Simulation summary

## Co4NiCu3 in R-3m, -0.5% biaxial strain in the (10-10) plane
PBEsol+DMFT results
largest lasting moment of a d shell in the paramagnet: 0.929 μB
largest instantaneous moment of a d shell: 1.625 μB
mass enhancement of the quasiparticles: 2.386